With r2SCAN + one-dimensional multiphonon theory with HSE06 coupling, we obtain for As_{O} in bixbyite In2O3 (spin state with total moment 1 μB for defect charge +4 and 0 μB for defect charge +3) (remark: it has rearranged away from the named sites; one charge is never the lowest (negative U); from an extrapolated curve; such values missed their lab check badly, and real capture can be far faster) an electron-capture cross section of the +4 charge state at 300 K, direct multiphonon process of 6.1e-14 cm². With optB88-vdW//rev-vdW-DF2, we obtain for Si3H8 adsorbed on Si-terminated NbSi2(10-12) precovered with 6.5 Br per nm² (1.53 nm² cell) (remark: the same calculation in rev-vdW-DF2 missed its lab check on clean surfaces; the surface itself rearranges; an adsorbed state may be short-lived) an E_ads (negative if bound) of -0.58 eV. With r2SCAN on r2SCAN+rVV10 geometries, we obtain for a surface Ru atom (bonded to 9 Ru, and to 2 C and Ni of the adsorbate; 0.1 Å above the adsorbate-free surface's top heavy atom) beside intact adsorbed NiCp2 on clean Ru(0001) (adsorbed at a surface density of 0.99 × 10¹⁴ per cm²) (remark: partly dissociated, with a bond stretched by over 18%) a Bader atomic charge q(Ru) in the electronic ground state of 0.07 e and a Bader charge of Ru with the core hole (hole charge included) of -0.22 e. Calculations on a Ga atom (bonded to 4 O; to 5 O without the defect; 1.91 Å from the defect) at an O vacancy (charge 0; the missing O was bonded to 1 Ga and 3 Zn; nearest metals Zn at 1.5 Å, Zn at 1.6 Å, Zn at 1.9 Å, Ga at 1.9 Å and Zn at 3.7 Å) in amorphous gallium zinc oxide with an atomic Ga:Zn ratio of 1:1 with r²SCAN (remark: not checked against measurements; a learned potential made the glass; with the core hole its sign may differ) yield an initial-state chemical shift of the Ga 1s binding energy from its mean in the defect-free film of 0.23 eV and a Ga 1s binding energy shift in the initial-state approximation, relative to the same atom without the defect of 0.52 eV. Calculations on dissociation of adsorbed CH3CH into CH3C* and H* on Al-terminated Ni2Al3(10-11) with rev-vdW-DF2 yield a C–H distance in the transition state, breaking bond of 1.61 Å, a TS imaginary mode frequency with a frozen slab (absolute value) of 1040 cm-1, a transition-state net Bader charge of the adsorbate of -2.10 e and a ΔZPE‡ (forward) of -0.15 eV. With r2SCAN+rVV10 with HSE06 band edges, we obtain for O_{Sb} in Al2SbAs [P-4m2] (alloy with ordered site occupancies) (remark: this method missed its lab check on levels) a ZPL (e⁻ capture at q = +1) of 0.68 eV, a relaxation energy for electron capture in charge state +1 of 0.55 eV, an average vibrational quantum for electron capture by a centre of charge +1 of 16 meV, a lower-bound Huang-Rhys factor for capture of an electron by the defect with charge +1 of 33.8 and a classical nonradiative multiphonon (NMP) barrier for electron capture in charge state +1 of 0.01 eV. With HSE06 on r2SCAN geometries, we obtain for an O atom (bonded to 2 In and 2 Zn; 2.85 Å from the defect) at an O vacancy holding two H (charge 0; as two H on metals; the missing O was bonded to 1 In and 2 Zn; nearest metals Zn at 1.9 Å, In at 2.1 Å, Zn at 2.1 Å, Zn at 2.8 Å and Zn at 3.0 Å) in amorphous 5:1:6 indium-gallium-zinc oxide (remark: such values missed their lab check; a learned potential made the glass; includes a lasting rearrangement of the glass) a C_Q(¹⁷O) of 2.51 MHz. Calculations on one In atom on free-standing monolayer 1H-MoS2 with one S vacancy in the top face, under 2% biaxial tensile strain with RPBE on r2SCAN+rVV10 geometries (remark: the same calculation in r2SCAN+rVV10 missed its lab check; the top is a crossing of two electronic states) yield a saddle-point energy for permeation relative to the free atom of 3.80 eV and an energy relative to an adatom on the pristine sheet at the transition state for passing through of 4.78 eV. With r2SCAN+rVV10//rev-vdW-DF2, we obtain for RhCl(CO)* dissociation into RhCl* and CO* on O-precovered Rh(211) (15.0 O/nm²) (periodic surface cell of 1.07 square nanometres) (remark: this method puts whole depositions too far uphill; the surface itself rearranges; the layer rearranges into a higher form than its reference, and a lower one may exist; an adsorbed state may be short-lived; the search may have missed a lower arrangement of the layer; the slab's lower magnetic state isn't used) an energy of reaction with all species adsorbed separately of 0.23 eV. With HSE06//r2SCAN+rVV10, we obtain for the removal of one surface atom as MgBr2(g) on clean (100) surface of MgO following HBr adsorption to a coverage of 11.4 molecules/nm² (in-plane supercell area: 1.41 nm2) (remark: not checked against measurements; a rebuilt layer, which a real surface needn't reach; an upper bound) a ΔE_rem (minimum over sites found, any ligands supplied by the surface) of 1.63 eV. Calculations on the band of the O-H stretch of hydrogen-bonded OH bonded to Si (the highest in wavenumber of 3 such; 3 modes per cell) at the reacting site after the step O-H* + HfCl4 → O-HfCl3* + HCl on 4H-SiC(0001), with one OH on each top Si atom (1.0 nm² cell) with r2SCAN+rVV10 (remark: an idealized termination; the product may have lower forms) yield an intensity-weighted band center in the harmonic approximation of 3672 cm-1 and a harmonic wavenumber after deuteration (H → D) of 2673 cm-1. With ωB97X-D3(BJ), we obtain for the post-reaction complex of the ligand exchange SiCl2(CH3)2 + Al(CH3)3 → SiCl(CH3)3 + Al(CH3)2Cl in the gas phase (singlet spin state) a S − ΣS(free reactants) at 298 K, 1 bar of -163.4 J/(mol K), a r_Cl–Al (extra reactant–reactant bond) of 2.50 Å, a Mayer bond order (MBO) of the additional Cl–Al bond linking the reactants of 0.38 and a net charge of the first reactant fragment from Hirshfeld population analysis of 0.03 e. Calculations on a freestanding Hf0.5Zr0.5O2 membrane with (101) faces and 5 cation layers, derived from the tetragonal P42/nmc polymorph (indexing cell: 3.6 × 3.6 × 5.2 Å, cation order: alternating Hf/Zr planes, HCl coverage: 1 per 45 Å² cell on each face) with r2SCAN+rVV10 (remark: not checked against measurements; the bare film is only metastable; sensitive to the arrangement of H) yield a Δ(E_vac − E_VBM) relative to the bare film (bulk VBM, mean of the two faces) of 0.50 eV. With PBEsol ΔSCF on r2SCAN+rVV10 geometries, we obtain for a surface Ta atom (bonded to 10 Ta, and to C of the adsorbate; 0.1 Å above the adsorbate-free surface's top heavy atom; one of 3 alike) beside reacted InMe3 (split into CH3In (on Ta) and 2 × CH3 (on Ta)) on clean Ta(110) (adsorbed at a surface density of 0.81 × 10¹⁴ per cm²) (remark: its lab check passed, but had no case like this; other products may be lower) a Ta 4f7/2 core-level binding energy relative to EF (calibrated against one experimental peak) of 21.98 eV and a Ta 4f7/2 binding energy shift relative to the substrate peak of 0.41 eV. Calculations on bond scission in SiBr3I* yielding SiBr2I* + Br* on Si-terminated HfSi(210) (axes chosen so that b < c < a) with optB88-vdW//rev-vdW-DF2 (remark: the same calculation in rev-vdW-DF2 missed its lab check; a lower path, on which other bonds change too, may exist; the barrier may be too low, as DFT didn't follow the whole path; it probably has a faster way to split) yield an energy of the activated complex relative to the reactant in the gas phase of -2.42 eV. Calculations on the O-site F dopant in a-InGaZnO4 (3 K/ps quench) (mean value over the sites) with HSE06 + transition-state theory with r2SCAN prefactors (remark: a learned potential made the glass; not checked against measurements; a lower hop is often missed; one hop doesn't show how mobile it is) yield a log10 of the F hopping rate in s⁻¹ over the lowest barrier, charge state +1, at 100 °C of -8.6, a log10 of the F hopping rate in s⁻¹ over the lowest barrier, charge state +1, at 250 °C of -2.3 and a log10 of the F hopping rate in s⁻¹ over the lowest barrier, charge state +1, at 400 °C of 1.2. Calculations on (Ge, Sn) co-doped monoclinic ZrO2 (P21/c) with 3.12% Ge and 3.12% Sn on the cation sites (zero external stress, random alloy modelled by one Zr30GeSnO64 SQS) with r²SCAN (remark: not checked against measurements) yield a calculated band gap (counting any defect levels) of 4.03 eV. Calculations on the reactant complex of the gas-phase ligand exchange Ti(C2H5)F3 + Zn(C2H5)2 → Ti(C2H5)2F2 + Zn(C2H5)F (singlet) with ωB97X-D3(BJ) yield a S − ΣS(free reactants) at 298 K, 1 bar of -175.7 J/(mol K) and a net charge of the first reactant fragment from Hirshfeld population analysis of -0.05 e. Calculations on the reaction TiCpCl2* → TiCpCl* + Cl* on Si-terminated TiSi(210) (axes b < c < a) with RPBE//rev-vdW-DF2 yield an intrinsic activation energy of the surface step, from the adsorbed reactant of 0.37 eV. Calculations on gaseous Al(SiH3)2 (name: bis(silyl)aluminium) with binary-encounter-Bethe (BEB) theory on G0W0 levels//ωB97X-D3(BJ) (remark: not checked against measurements) yield a total electron ionization cross section at 50 eV of 14.0 Å², a total electron ionization cross section at 70 eV of 13.6 Å², a total electron ionization cross section at 100 eV of 12.3 Å², a total electron ionization cross section at 200 eV of 8.72 Å², a total electron ionization cross section at 500 eV of 4.71 Å² and a total electron ionization cross section at 1000 eV of 2.75 Å². With DD-PBE0 on HSE06 geometries, we obtain for a Fe_{Ga}-P_{N} pair in wurtzite GaN [P63mc] (charge +1, spin 2, about C3v symmetry, nucleus: P with 1 Fe at 2.22 Å and 3 Ga at 2.26 Å, part of the defect, 2.22 Å from the atom with the most spin) (remark: may be spin-contaminated) a net spin within the atom's Voronoi cell of -0.168 electrons. With HSE06 ΔSCF on r2SCAN+rVV10 geometries, we obtain for a surface O atom (bonded to 3 Hf, and to Ni of the adsorbate; 1.2 Å below the adsorbate-free surface's top heavy atom) beside the adsorbed product of the step Ni(CO)4 → Ni(CO)3* + CO on surface-hydroxylated m-HfO2(-111) (2.3 OH_t and 2.3 OH_br per nm²) (adsorbed at a surface density of 0.76 × 10¹⁴ per cm²) (remark: its lab check passed, but had no case like this; the product may have lower forms) an O 1s BE (vs. E_vac of the adsorbate-free surface, one-point calibration to experiment) of 535.52 eV and an O 1s binding energy shift relative to the substrate peak of 0.32 eV. Calculations on Gd_{Ti} in rhombohedral BaTiO3 with DD-RSH-CAM (remark: this method missed its lab check; 4f levels left out) yield a transition level ε(+1/-1) measured from the VBM of 1.38 eV and a transition level ε(+1/-1) measured down from the CBM of 3.81 eV. Calculations on 2H-stacked WSe2 (P63/mmc) in which antimony substitutes for 2.08% of the selenium atoms (impurity density 6.7×10²⁰ cm⁻³) (bulk layered material, ordered neutral dopants, lattice constants fixed at pristine r2SCAN+rVV10 values, SOC neglected) with HSE06 on r2SCAN+rVV10 geometries (remark: this method missed its lab check) yield a rigid-band m*_opt of the dopant-free host at matched hole concentration of 0.778 m0 and an unscreened intraband plasma energy ħω_p of the dopant-free host with the Fermi level rigidly shifted to the same hole density of 1.09 eV.